| Crystal | Symmetry | Case | Theory | Result |
|---|---|---|---|---|
| YMnB | Cmcm | (010) surface, slab: large | BEEF-vdW, on RPBE's structures | adsorption energy of O by BEEF-vdW -3.27 eV |
| Ta₂Cr₂C₃ | #12 | (3 1 1̄) slab | BEEF-vdW, on RPBE's structures | adsorption energy of O by BEEF-vdW -1.79 eV |
| Ta₄BeB₃ | #25 | (1 1 1) slab, slab: large | BEEF-vdW, on RPBE's structures | adsorption energy of O by BEEF-vdW -2.74 eV |
| TaGa₂ | #65 | (3 1 1) slab, slab: large | BEEF-vdW, on RPBE's structures | adsorption energy of O by BEEF-vdW -1.18 eV |
| MoP | #187 | (101̄1) slab | BEEF-vdW, on RPBE's structures | adsorption energy of O by BEEF-vdW -0.88 eV; adsorption energy of N by BEEF-vdW -0.35 eV; adsorption energy of N less that of O by BEEF-vdW 0.53 eV |
| Zr2N | P42/mnm | (110) surface | BEEF-vdW, on RPBE's structures | adsorption energy of O by BEEF-vdW -3.21 eV |
| ZrIr | #63 | (1 3 1) slab | BEEF-vdW, on RPBE's structures | adsorption energy of O by BEEF-vdW -2.05 eV |